Compound & Symmetry & Functional & Result \\
\hline
Mg3NbRh4 & Pmmm & r²SCAN & bulk modulus 143 GPa \\
Li2GeN2 & P21/c & r²SCAN & volume 10.0 Å³ per atom \\
Nb$_{5}$V & C2/m & PBEsol+DMFT at 600 K with a fixed double counting, paramagnetic & paramagnet's gap by DMFT 0.0 eV; mass enhancement by DMFT 1.22; electronic heat capacity coefficient γ by DMFT, per formula unit 26.3 mJ/(mol K²); largest instantaneous local moment along one axis by DMFT 1.99 μB; paramagnet's largest lasting local moment along one axis by DMFT 0.63 μB \\
La$_{2}$Os & Pnma & revTPSS & shear modulus 21 GPa; Young's modulus 56.4 GPa \\